CH2CCH* + O* -> CH2CC* + OH* on Mo (111) | harmonic transition-state theory on r2SCAN+rVV10//rev-vdW-DF2 (remark: the same calculation in rev-vdW-DF2 missed its lab check on barriers) | log10 of the forward rate constant in s⁻¹ (200 °C, per site at unit coverages): -0.7 | log10 of the forward rate constant in s⁻¹ (300 °C, per site at unit coverages): 1.7 | log10 of the forward rate constant in s⁻¹ (400 °C, per site at unit coverages): 3.4 | log10 of the backward rate constant in s⁻¹ (300 °C, per site at unit coverages): 3.5
transfer of one oxygen atom from HCHO* to the surface, leaving CH2*, on Ru(0001) initially covered with 1.9 EtCp groups/nm², 1.59 nm² of surface per periodic cell | harmonic transition-state theory on optB88-vdW//rev-vdW-DF2 (remark: the same calculation in rev-vdW-DF2 missed its lab check on clean surfaces' barriers) | log10 of the forward rate constant in s⁻¹ (200 °C): 4.2 | log10 of the forward rate constant in s⁻¹ (300 °C): 5.8 | log10 of the forward rate constant in s⁻¹ (400 °C): 6.9 | log10 of the backward rate constant in s⁻¹ (300 °C, per site at unit coverages): -3.1